r²SCAN gives HfAg8 in I4/mmm (remark: without LO-TO splitting) a maximum zone-center phonon frequency (no LO-TO splitting) of 144 1/cm.
r²SCAN gives Pt5S in C2/m (remark: without LO-TO splitting) a maximum zone-center phonon frequency (no LO-TO splitting) of 412 1/cm.